{"compound": "carbon at the Σ13 (510)[001] symmetric tilt boundary of face-centered cubic Cu", "system": "1 solute atom per 0.98 nm²", "method": "DFT-r2SCAN", "remark": "not checked against measurements", "free-surface segregation energy from an interstitial site in bulk Cu (negative if bound) (solute at its most stable site on either fracture surface) [eV]": -1.13}
{"compound": "oxygen at the coincidence-lattice interface between the (001) faces of Cu and TiN", "system": "1 solute per 0.83 nm², 13:9 surface unit cell match, twist angle 33.7°, TiN strain 1.5% and 1.5%", "method": "DFT-r2SCAN", "remark": "not checked against measurements; an idealized interface, with no sites tried inside the TiN", "free-surface segregation energy from an interstitial site in bulk Cu (negative if bound) (solute on the Cu fracture surface) [eV]": -3.00}